Computed values

Q: What does HSE06 on r2SCAN geometries give for a Zn atom (bonded to 5 O; 3.09 Å from the defect) at interstitial H (charge -1; as a hydroxyl; nearest metals Ga at 2.6 Å, Ga at 2.6 Å, Zn at 3.1 Å, Zn at 3.1 Å and Zn at 3.2 Å) in a-InGaZnO4 cooled at a rate of 3 × 10¹² K/s (remark: such values missed their lab check; a learned potential made the glass; metals trap two of the electrons, and in HSE06 such forms are almost never as stable as charge +1; includes a lasting rearrangement of the glass)?
A: The quadrupole coupling C_Q of ⁶⁷Zn is 28.5 MHz.